DFT results

Within Boltzmann equation in r2SCAN+rVV10, Pt1 Se4 Zr1 (space group P-3m1) (temperature: 300) is found to have a r2SCAN BTE lattice thermal conductivity at 300 K, averaged over x, y and z of 19.18 W/m-K.
Within Boltzmann equation in r2SCAN, F7 Sr1 Ta1 (space group P2₁/m) is found to have a r2SCAN BTE lattice thermal conductivity at 300 K, averaged over x, y and z of 1.13 W/m-K.
Within Boltzmann equation in r2SCAN, Cd1 Ge1 O8 P2 (space group C2/m) (temperature: 300) is found to have a r2SCAN BTE lattice thermal conductivity at 300 K, averaged over x, y and z of 4.00 W/m-K.
Within Boltzmann equation in r2SCAN+rVV10, Al2 As2 Mg1 S2 Se2 (space group P-3m1) (temperature: 300) is found to have a r2SCAN BTE lattice thermal conductivity at 300 K, averaged over x, y and z of 17.30 W/m-K, a minimum principal component of κph(300 K) from the BTE at the r²SCAN level of 0.82 W/m-K, a maximum-to-minimum directional phonon thermal conductivity ratio at 300 K from vdW-corrected r²SCAN of 31.0, a mode-averaged phonon linewidth normalized by frequency at 300 K in r2SCAN with van der Waals corrections of 0.8 % and a relative coherence contribution to the lattice thermal conductivity at 300 K (BTE, r2SCAN) of 1 %.